Simulation summary

With DFT (LDA), we obtain for neutral H_i in PbSiGe2 (space group R3m, rhombohedral) (28-atom cell, from the pure elements) (remark: doubtful: it includes the strain energy of another functional's geometry) a formation energy E_f of 0.32 eV.